First-principles data

tetragonal CaBeGe [P4/nmm, #129], compare: mixture by PBE against the same mixture -> energy in PBE above the mixture of its competing phases 73 meV per atom
β-Ni3Sb [Fm-3m], compare: mixture by PBE against the same mixture -> energy in PBE above the mixture of its competing phases 41 meV per atom
monoclinic Co2CrO6 [C2/m, #12], compare: mixture by PBE against the same mixture -> energy in PBE above the mixture of its competing phases -18 meV per atom
Be2SiS4 [I-42m], compare: mixture by PBE against the same mixture -> energy in PBE above the mixture of its competing phases 61 meV per atom
CaF2-type PtGa2, compare: mixture by PBE against the same mixture -> energy in PBE above the mixture of its competing phases -24 meV per atom
tetragonal ordered CaMg0.5Cd0.5 [P4/mmm, #123], compare: mixture by PBE against the same mixture -> energy in PBE above the mixture of its competing phases 12 meV per atom
hexagonal Ru3RhB6 [P-6m2, #187], compare: mixture by PBE against the same mixture -> energy in PBE above the mixture of its competing phases 37 meV per atom
ZrSi2-type titanium digermanide, compare: mixture by PBE against the same mixture -> energy in PBE above the mixture of its competing phases 3 meV per atom
BaSn3 [P63/mmc], compare: mixture by PBE against the same mixture -> energy in PBE above the mixture of its competing phases -25 meV per atom
tetragonal Li2NiF4 (lithium tetrafluoronickelate(II)) [I4/mmm, #139], compare: mixture by PBE against the same mixture -> energy in PBE above the mixture of its competing phases 23 meV per atom